{"compound": "In-Ga-O in the amorphous phase (In:Ga at. ratio 1:1)", "system": "O atom (bonded to 3 In and 1 Ga; 2.85 Å from the defect) at an O vacancy with one H 3.2 Å away (charge -1; as H on metal; the missing O was bonded to 1 In and 2 Ga; the metals nearest to the vacant site are In at 1.7 Å, Ga at 1.7 Å, Ga at 2.2 Å, Ga at 2.6 Å and Ga at 3.5 Å)", "method": "r²SCAN", "remark": "not checked against measurements; a learned potential made the glass; metals trap two of the electrons, and in HSE06 such forms are almost never as stable as charge +1; includes a lasting rearrangement of the glass; without the cell's charged background, about 0.2 eV higher per unit of positive charge; with the core hole its sign may differ", "initial-state O 1s binding energy relative to the average for oxygen in the defect-free film [eV]": 0.42, "O 1s binding energy shift without final-state effects, relative to the same atom in the absence of the defect [eV]": 0.03}
{"compound": "Si–O bond cleavage in SiF3-OSiH3 (a cluster model of SiO2) by HF2⁻ in aqueous solution", "system": "microsolvated by 3 extra waters, 1 mol/L etchant, associative route, not the most favorable path found", "method": "DLPNO-CCSD(T)/CBS//B3LYP-D4 plus ωB97M-V/SMD solvation", "remark": "this method missed its lab check", "ΔG‡ at 25 °C (maximum rise in G from the reactants or any prior minimum) [kJ mol⁻¹]": 24.0}
{"compound": "TiSi", "space_group": "Pnma, no. 62", "system": "substrate-free layer, 0.91 nm thick, parallel to the (010) plane, at 300 K, for charge transport in the [001] direction in a slab of 5 atomic planes", "method": "r²SCAN", "remark": "not checked against measurements; very sensitive to the Fermi level", "ballistic-limit G/W [G₀/nm]": 1.64, "Sharvin conductance per unit cross section G_Sh/A [×10¹⁵ S/m²]": 0.140, "specific ballistic conductance (G/A) divided by its bulk value": 0.602, "σ/σ_bulk (same constant τ)": 0.298}
{"compound": "HfO2(-111) (monoclinic, hydroxylated, terminal OH 2.3/nm², bridging OH 2.3/nm²)", "system": "band of the bend of OH bonded to Hf (one mode per cell) at the reacting site before the step O-H* + GaEt3 → O-GaEt2* + C2H6, computational cell 1.3 nm² in area", "method": "rev-vdW-DF2", "remark": "such values missed their lab check in r2SCAN+rVV10", "harmonic vibrational frequency [cm⁻¹]": 679}
{"compound": "wurtzite GaN", "space_group": "P63mc", "system": "Fe on Ga's site next to interstitial Li, charge 0, spin 2, about Cs symmetry, nucleus: Ga with 4 N at 1.92 to 1.95 Å, 3.01 Å from the atom with the most spin", "method": "HSE", "remark": "the isotropic part lacks core polarization", "smallest-magnitude principal value of the ⁶⁹Ga hyperfine tensor [MHz]": 6.93, "gallium-69 hyperfine parameter along the principal axis of second-strongest coupling [MHz]": 7.88, "principal value of A(⁶⁹Ga) with the greatest magnitude [MHz]": 9.71}
{"compound": "inward diffusion of C at the Al-terminated Al3Ta(110) surface", "system": "1.4 C atoms/nm², from its most stable site up to 2.15 Å deep to that 2.15 to 5 Å deep", "method": "BEEF-vdW on rescaled rev-vdW-DF2 geometries", "remark": "not checked against measurements; a whole plane shifted sideways, so it may depend on the slab's size; a lower route may have been missed", "overall energy barrier without zero-point correction [eV]": 2.48}
{"compound": "cubic Y2O3", "system": "(Al_{Y} + V_{O}) complex, minimum-energy configuration at every charge state", "method": "DD-r2SCAN", "remark": "not checked against measurements", "V_rel (q = 0) [Å³]": -8.3, "minimum dE_f/dε over defect orientations for biaxial tensile strain in the (001) plane, charge state 0 [meV/%]": 42, "(dE_f/dε_∥)_max over orientations, (001) biaxial strain, tension positive, q = 0 [meV/%]": 103, "strain derivative of the defect formation energy for uniaxial stress along [110] (tensile strain positive), charge state 0, minimum over defect orientations [meV/%]": 11, "dE_f/dε for uniaxial stress ∥ [110] (ε > 0 in tension, q = 0, max. over orientations) [meV/%]": 61}
{"compound": "Cu monomer at an A step (square microfacet) on Ag(111)", "method": "transition-state theory on PBEsol with r2SCAN+rVV10's prefactor", "remark": "the same calculation in r2SCAN+rVV10 missed its lab check on barriers; the prefactor is assumed, and may be tenfold off", "exchange rate per path for step descent at 25 °C [s⁻¹]": 1.3e+07, "exchange rate per path for step descent at 100 °C [s⁻¹]": 1.4e+08, "exchange rate per path for step descent at 250 °C [s⁻¹]": 2.2e+09, "exchange rate per path for step descent at 400 °C [s⁻¹]": 1e+10}
{"compound": "(001)-oriented polar orthorhombic Hf0.5Zr0.5O2 (space group Pca2_1) between short-circuited (110)-oriented tungsten electrodes", "system": "8 cation planes thick, ordered alloy, bcc W strained to fit the film, abrupt single-domain model, polarization counted from cubic fluorite, with 1/2 O removed and 1/2 F added for each outermost cation at its top interface", "method": "LDA on r2SCAN+rVV10 geometries", "remark": "not checked against measurements; such voltages were far off in lab checks, mostly with the wrong sign", "built-in bias from the top-minus-bottom electron barrier difference at zero electric displacement [V]": -0.15}
{"compound": "In-Ga-O in the amorphous phase (In:Ga at. ratio 1:5)", "system": "Ga atom (bonded to 4 O; 3.91 Å from the defect) (the lower in coupling of 2 such) at an O vacancy (charge +2; the missing O was bonded to 3 Ga; nearest metals Ga at 1.9 Å, Ga at 1.9 Å, Ga at 2.0 Å, Ga at 3.5 Å and Ga at 3.6 Å)", "method": "r²SCAN", "remark": "such values missed their lab check; a learned potential made the glass", "C_Q(⁷¹Ga) [MHz]": -15.8, "asymmetry parameter η of the electric field gradient tensor": 0.71}
{"compound": "amorphous In-Ga-Zn-O (In:Ga:Zn = 1:3:6)", "system": "O atom (bonded to 1 Ga and 2 Zn; 3.41 Å from the defect) at an O vacancy (charge +2; the missing O was bonded to 4 Zn; nearest metals Zn at 2.1 Å, Zn at 2.6 Å, Zn at 2.8 Å, Zn at 2.9 Å and Ga at 3.5 Å)", "method": "HSE06 on r2SCAN geometries", "remark": "such values missed their lab check; a learned potential made the glass", "¹⁷O NMR quadrupolar coupling parameter C_Q [MHz]": 5.14}
{"compound": "hcp Ru (11-21)[1-100] symmetric tilt grain boundary containing In", "system": "1 solute atom per 0.84 nm²", "method": "r²SCAN", "remark": "only its sign was checked against measurements; the host has moments that may be an artifact", "change in ideal work of separation per segregant atom, Rice-Wang thermodynamic model, segregant remaining at its as-fractured site (negative if embrittling) [eV]": -1.89, "change in ideal work of separation per area, solute remaining where cleavage leaves it [J/m^2]": -0.36}
{"compound": "a shorted capacitor of polar (Pca21) Hf0.5Zr0.5O2 (111) between Ru(0001) electrodes", "system": "6 cation planes thick, ordered alloy, hcp Ru strained to fit the film, abrupt single-domain model, polarization counted from cubic fluorite, with Mo in place of all the outermost cations and 1 O added for each outermost cation at its top interface, polarized toward the top interface", "method": "HSE06 band edges on the r2SCAN+rVV10 line-up", "remark": "this method missed its lab check; rough, as the potential in the film isn't linear; the film became distorted at an interface", "electron SBH at the interface on the tail side of the polarization vector [eV]": 2.43, "electron injection barrier at the electrode to which the polarization points [eV]": 2.76, "E_F − E_V at the interface that the polarisation points away from [eV]": 3.41, "hole SBH at the interface on the head side of the polarization vector [eV]": 3.08}
{"compound": "amorphous In-Ga-Zn-O (In:Ga:Zn = 2:3:1)", "system": "Ga atom (neighbours O at 1.83, 1.90, 1.91 and 1.94 Å; H at 1.74 Å; nearest metal In at 3.08 Å; 1.74 Å from the defect) at an O vacancy holding one H (charge +1; as H on metal; the missing O was bonded to 2 In and 2 Ga; nearest metals In at 2.1 Å, Ga at 2.2 Å, Ga at 2.4 Å, In at 2.5 Å and Zn at 2.9 Å)", "method": "HSE06 ΔSCF on r2SCAN geometries", "remark": "not checked against measurements; a learned potential made the glass; without the cell's charged background, about 0.2 eV higher per unit of positive charge", "core-electron binding energy shift ΔCEBE of Ga 2p from the Ga mean in the defect-free film [eV]": -0.17}
{"compound": "missing arsenic atom near the interface of In0.5Al0.5As coherently grown on In0.5Ga0.5As(001)", "system": "6.6 Å into the In0.5Ga0.5As from interface 1, at a site bonded to 2 Ga + 2 In, Fermi level at the VBM of In0.5Ga0.5As, against grey As", "method": "HSE", "remark": "one site in one model; not checked against measurements", "defect formation energy in charge state +3 [eV]": 2.65, "defect formation energy in charge state +2 [eV]": 2.65, "defect formation energy in charge state +1 [eV]": 2.08, "defect formation energy in charge state 0 [eV]": 2.85, "defect formation energy in charge state -2 [eV]": 4.70}
{"compound": "Ga-Zn-O in the amorphous phase (Ga:Zn at. ratio 1:5)", "system": "O atom (of a hydroxyl; neighbours Ga at 1.86 Å (which has 4 O), Zn at 2.05 Å (4 O); H at 0.983 Å; 0.98 Å from the defect) at interstitial H (charge -1; as a hydroxyl; nearest metals Ga at 2.4 Å, Zn at 2.4 Å, Zn at 2.8 Å, Zn at 3.0 Å and Zn at 3.1 Å)", "method": "LAK ΔSCF on r2SCAN geometries", "remark": "a learned potential made the glass; metals trap two of the electrons, and in HSE06 such forms are almost never as stable as charge +1; includes a lasting rearrangement of the glass; without the cell's charged background, about 0.2 eV higher per unit of positive charge", "core-electron binding energy shift ΔCEBE of O 1s from the O mean in the defect-free film [eV]": 1.57}
{"compound": "HCl adsorbed on Si-terminated CoSi2(111) precovered with 9.9 Cl per nm²", "system": "slab area 1.12 × 10⁻¹⁴ cm² per cell", "method": "optB88-vdW//rev-vdW-DF2", "remark": "the same calculation in rev-vdW-DF2 missed its lab check on clean surfaces; the surface itself rearranges; the layer rearranges into a lower form than its reference; the layer has a lower arrangement that the search missed; may include a further rebuilding of the surface", "adsorption energy (negative values indicate binding) [eV]": -0.29, "ΔE_ads relative to the clean surface (positive = weaker adsorption) [eV]": -0.03}
{"compound": "In-Zn-O in the amorphous phase (In:Zn at. ratio 2:1)", "system": "O atom (bonded to 3 In and 1 Zn; 3.51 Å from the defect) at an O vacancy (charge 0; the missing O was bonded to 3 In; nearest metals In at 1.7 Å, In at 2.1 Å, In at 3.4 Å, In at 3.6 Å and In at 3.8 Å)", "method": "LAK on r2SCAN geometries", "remark": "such values missed their lab check; a learned potential made the glass; it may ionize in a larger cell", "¹⁷O NMR quadrupolar coupling parameter C_Q [MHz]": 1.54}
{"compound": "alpha-Al2O3", "space_group": "R-3c", "system": "Ge on Al's site next to N on O's site, charge +1, spin 1/2, about C1 symmetry, nucleus: Al with 5 O at 1.86 to 1.98 Å and 1 N at 1.92 Å, 1.92 Å from the atom with the most spin", "method": "DD-PBE0 on HSE06 geometries", "remark": "the isotropic part lacks core polarization", "isotropic hyperfine parameter a for ²⁷Al [MHz]": -21.9, "axial part b of the aluminum-27 hyperfine interaction (A∥ = A_iso + 2b) [MHz]": 1.15}
{"compound": "amorphous In-Ga-Zn-O (In:Ga:Zn = 2:1:3)", "system": "O atom (bonded to 1 Ga and 3 Zn at 1.82 to 2.23 Å), quenched structure 5, no defects", "method": "r²SCAN", "remark": "such values missed their lab check; a learned potential made the glass", "¹⁷O NMR quadrupolar coupling parameter C_Q [MHz]": -2.45, "asymmetry parameter η of the electric field gradient tensor": 0.36}
{"compound": "HCl-mediated Ti–O bond scission in the TiO2 model cluster Ti(OH)3-OTi(OH)3 in water", "system": "3 additional explicit water molecules, 1 M preassociated etchant, incoming ligand binds to the metal first", "method": "ωB97M-V/SMD//B3LYP-D4", "remark": "this method missed its lab check; includes the metal's uptake of water; the metal may hold too few waters; forms with a further bridge, which can be much lower, were left out", "ΔE_el(separated reactants → reactant complex) [kJ mol⁻¹]": -109.7, "electronic energy change from the separated reactants to the first transition state (forming the Ti-Cl bond) [kJ mol⁻¹]": -98.3, "relative electronic energy of the intermediate with the bond uncleaved and a new ligand other than water at the metal center (separated reactants = 0) [kJ mol⁻¹]": -107.5, "electronic energy of TS2 (Ti-O bond cleavage) relative to the separated reactants [kJ mol⁻¹]": -74.4, "electronic energy of the product complex relative to the isolated reactants [kJ mol⁻¹]": -79.1}
{"compound": "slab model of the orthorhombic Pca21 HfO2 (001) surface (free-standing, 6 cation layers)", "system": "c-polar, 1×2 cell, 2 OH⁻ on the +P face and 2 H⁺ on the −P face, 1 Al-for-Hf and 1 F-for-O per 52 Å² cell, dopants in the surface cation layer at the −P end", "method": "r2SCAN on r2SCAN+rVV10 geometries", "remark": "the same calculation in r2SCAN+rVV10 missed its lab check; includes a rearrangement of a face with the dopants in the middle", "E(Al in the given layer) − E(Al at the film center) [eV per Al]": -1.168}
{"compound": "gas-phase protolysis Rh(C2H4)2(acac) + PH3 → Rh(C2H4)2(PH2) + Hacac", "system": "Hacac: acetylacetone (enol), acac: acetylacetonate", "method": "ωB97M-V//ωB97X-D3(BJ)", "remark": "this method missed its lab check on transition metals' reaction enthalpies", "heat of reaction ΔH at 298 K [kJ mol⁻¹]": 86.4, "Δ_rG(100 °C, 1 bar) [kJ mol⁻¹]": 68.2, "Δ_rG(200 °C, 1 bar) [kJ mol⁻¹]": 62.6, "Δ_rG(300 °C, 1 bar) [kJ mol⁻¹]": 56.9, "Δ_rG(400 °C, 1 bar) [kJ mol⁻¹]": 51.2}
{"compound": "Th at the coincidence interface of Ir(111) with TiN(001)", "system": "one solute atom per 1.02 nm², matched at 16:11 surface cells, rotated by 4.3°, TiN strained by 3.6% and 0.3%", "method": "r²SCAN", "remark": "not checked against measurements; an idealized interface, with no sites tried inside the TiN", "ΔE_seg^s, bulk Ir substitutional site → TiN fracture surface (negative if segregation is favored) [eV]": 1.10}